DFT results

Q: What does r2SCAN+SOC give for lutetium at the yttrium position (14-fold site) in hexagonal Ir3Y5 (P63/mcm, No. 193) (sublattice concentration 1/20)?
A: The density of states within about 0.4 eV of the Fermi energy is 0.661 states/eV per atom.

Task: estimate the r²SCAN result for a neutral vacant manganese site (site 2 of 5) in trigonal Mn3Ta (P3m1, No. 156) (simulation box of 36 atoms) (remark: not the ground state; doubtful: the cells may be in different spin or electronic states, so their differences needn't come from the stated change).
Answer: density of states within about 0.4 eV of the Fermi energy 0.844 states/eV per atom, spin polarization near the Fermi level -10.52 % and net spin magnetic moment per cell 33.73 μ_B

Q: What does HSE give for tellurium at the phosphorus position (4-fold site) in tetragonal Pd4Sr2P3 (I-4m2, No. 119) (sublattice concentration 1/15)?
A: The density of states within about 0.4 eV of the Fermi energy is 0.269 states/eV per atom.

Task: estimate the HSE result for hafnium at the calcium position in cubic Ag16Ca6N (Im-3m, No. 229) (sublattice concentration 1/12).
Answer: density of states within about 0.4 eV of the Fermi energy 0.335 states/eV per atom